First-principles data

| crystal | space group | system | functional | remark | lowest q = 0 optical phonon frequency ν_opt (minus sign if imaginary) [cm⁻¹] |
|---|---|---|---|---|---|
| monoclinic SnCl3 | No. 12 | at 6 GPa | rVV10 | doubtful: the cells may differ in a second way, such as a distortion that only some of them made, so their differences needn't come from the stated change | -28.93 |